Computed values

Ge, Ni_Ge center, total spin moment of 1 μB in the -1 charge state and 2 μB in the -2 charge state; DD-r²SCAN (remark: the spin is unsure); offset ΔQ of the potential energy curve minima for charge states -1 and -2: 1.90 amu^½ Å; maximum ionic displacement between the -1 and -2 charge states: 0.07 Å
process e⁻ + ZnCl(OSiH₃) → ZnCl⁻ + SiH₃O (DEA, gas phase); r²SCAN-D4//ωB97X-D3(BJ) (remark: not checked against measurements); 0 K thermochemical limit for the reaction: 2.13 eV
isolated neutral He–Ta diatomic system, lowest-lying electronic state obtained; scalar-relativistic r²SCAN; ε_HOMO(R = 2.4 Å): -4.45 eV; ε_HOMO(R = 2.6 Å): -4.51 eV; ε_HOMO(R = 2.8 Å): -4.57 eV; ε_HOMO(R = 3 Å): -4.61 eV; ε_HOMO(R = 3.25 Å): -4.65 eV
CH₂CCHCC* on ScSi(010) (Sc/Si termination, cell with c < a < b); rev-vdW-DF2 (remark: this method missed its lab check); formation energy w.r.t. CH₄(g) + H₂(g): 6.62 eV
monoclinic HfO₂, W_Hf center, charge 0, spin 1, about C1 symmetry, nucleus: Hf with 7 O at 2.04 to 2.25 Å, 3.4 Å from the atom with the most spin; PBEsol on HSE06 geometries; Voronoi atomic spin population ρ: 0.009 electrons
CF₃COOH on clean β-Mo₂N(001), molecularly adsorbed at 0.69 per nm²; r²SCAN+rVV10 (remark: the surface is metastable, as it has a lower form); net charge of the adsorbed species by Bader partitioning: -1.13 e; ΔΦ: 0.43 eV
Li on W's site in amorphous W2N, mean over sites; r²SCAN (remark: a learned potential made the glass); Q_B(Li): 0.83 e; Bader atomic volume of Li: 2.9 Å³; Li magnetic moment: 0.0 μB; distance from Li to its nearest neighbor: 2.31 Å
isolated neutral Na–Ti diatomic system, collision: head-on, energy: CM frame, electronic state: lowest found; scalar-relativistic Hartree-Fock (remark: not checked against measurements); closest-approach distance at 1 eV: 2.540 Å; closest-approach distance at 3 eV: 1.957 Å; closest-approach distance at 10 eV: 1.484 Å; closest-approach distance at 30 eV: 1.191 Å; closest-approach distance at 100 eV: 0.870 Å; closest-approach distance at 300 eV: 0.610 Å
ferroelectric orthorhombic ZrO₂, Mnᵢ center; HSE (remark: this charge state isn't settled); nearest-neighbour Mn–O distance, charge state -1: 1.95 Å; nearest-neighbour Mn–O distance, charge state -2: 1.93 Å
gaseous SiMe2(NiPr2)⁺, singlet, cation of: (diisopropylamido)dimethylsilicon; ωB97X-D3(BJ); ZPVE: 7.425 eV
HCN adsorbed on Si-terminated Mo5Si3(110); r²SCAN+rVV10//rev-vdW-DF2 (remark: the same calculation in rev-vdW-DF2 missed its lab check); energy of adsorption (negative = exothermic): -1.77 eV; E_f [CH₄(g)/NH₃(g)/H₂(g) reference]: 1.81 eV
amorphous In-Ga-Zn oxide (In:Ga:Zn = 5:1:6), O atom (bonded to 2 In and 2 Zn; 3.50 Å from the defect) at an O vacancy (charge +2; the missing O was bonded to 1 In and 3 Zn; nearest metals Zn at 1.8 Å, Zn at 2.4 Å, Zn at 2.5 Å, Zn at 2.9 Å and In at 3.2 Å); HSE06 on r²SCAN geometries (remark: such values missed their lab check; a learned potential made the glass); nuclear quadrupole coupling constant C_Q of ¹⁷O: 3.45 MHz
polar orthorhombic (Pca21) HfO2 with La on 12.5% of the cation sites and Mo on 6.25% of the cation sites, stress-free, one quasi-random Hf26La4Mo2O64 cell, uniform polarization reversal with the polar and spacer layers swapping roles; r²SCAN+rVV10; mean anion displacement between the two polarization states, relative to the cations: 0.487 Å; effective charge per anion over the polarization reversal path: -1.96 e
C5H7O2* (acac) → CH₃C(O)CHC(CH₂)O* + H* on mixed Al/Sc-terminated Al₃Sc(111), acac: acetylacetonate; rev-vdW-DF2 (remark: this method missed its lab check); barrier height from the adsorbed reactant to the transition state: 0.77 eV
gas-phase dissociative electron attachment e⁻ + Sn(CH2Ph)Cl3 → SnCl3 + CH2Ph⁻; B2GP-PLYP-D3(BJ)//ωB97X-D3(BJ) (remark: not checked against measurements); 0 K thermochemical limit for the reaction: 1.62 eV
gaseous SnH3(NEt2), name: (diethylamido)trihydridotin; ωB97M-V//ωB97X-D3(BJ); N 2p character of the orbital vacated on vertical ionization: 71 %; H 1s character of the orbital vacated on vertical ionization: 16 %; C 2p character of the orbital vacated on vertical ionization: 8 %; √⟨r²⟩ of the orbital emptied upon vertical ionization: 1.6 Å